compound  symmetry  theory  unscreened Drude ħω_p [eV]  lowest unscreened intraband plasma energy over electric-field directions [eV]  lowest plasmon energy ħω_pl [eV]  plasmonic figure of merit −ε′/ε″ at 633 nm  solar absorptance α$_s$ (opaque) [%]  daylight transmission at 10 nm thickness [%]
Ga$_2$InLa  P4/mmm  r2SCAN meta-GGA  5.86  5.54  12.81  0.80  27  19
Ti2PtN  R-3m  r2SCAN meta-GGA  4.43  2.31  11.42  0.34  39  31